- InAg$_{2}$ (space group Amm2): SCAN (remark: doubtful: it includes the strain energy of another functional's geometry) formation energy -0.01 eV/atom